DFT results

When MoTi7N8 (R3m, No. 160) is calculated with DFT (r2SCAN), the formation energy is -1.75 eV per atom.
We ran DFT (r2SCAN) on NiK2P2 (Cmcm, No. 63) and found that its formation energy is -0.58 eV per atom.
When Be2La3P4N11 (P4bm, No. 100) is calculated with DFT (r2SCAN), the formation energy is -1.21 eV per atom.
We ran r2SCAN+rVV10 on WCsOF6 (Cm, No. 8) and found that its formation energy is -2.80 eV per atom.